Compound; Symmetry; Case; Theory; Remark; Formation enthalpy [eV atom⁻¹]
orthorhombic Cs2Li2ZrSe4; C222; -; DFT (LDA); -; -1.35
tetragonal SrPb2SnTe4; P4/mmm; -; DFT-HSE06; doubtful: it includes the strain energy of another functional's geometry; -0.78
tetragonal CoAu7; I4/mmm; -; SevenNet-0 (machine-learned potential); doubtful; 0.16
orthorhombic TiMnIr; Imma; -; DFT-PBEsol; -; -0.49
rhombohedral Ge3Sb2Se3Te3; R3m; -; r2SCAN+rVV10; -; -0.12
CaGaAlSe3Te; P1; -; DFT-r2SCAN; -; -1.14
triclinic As5P3; P1; P1 site ordering, fraction of unlike pairs = 75%; SOGGA; doubtful: it includes the strain energy of another functional's geometry; 0.10
rhombohedral Sr2TeCl2; R-3m; -; r2SCAN+rVV10; -; -2.48
trigonal Mg2BeCd3S6; P3m1; -; DFT-r2SCAN; -; -1.07
tetragonal CeNiAs2; P4/nmm; -; DFT-PBEsol; -; -0.91
VWB4; Pmmm; -; DFT-HSE06; -; -0.43
trigonal Co8NiIr; P3m1; -; PET-OMat-S (machine-learned potential); -; 0.03